We ran r2SCAN+rVV10 on rev-vdW-DF2 geometries on an ordered monolayer of the thiol C18H38S (R-SH → RS* + ½ H2, R = octadecyl) on (100) face of bare copper (5.26 × 10¹⁴ molecules/cm², 2 per cell) (remark: not checked against measurements) and found that its work function of the uncoated surface is 4.66 eV.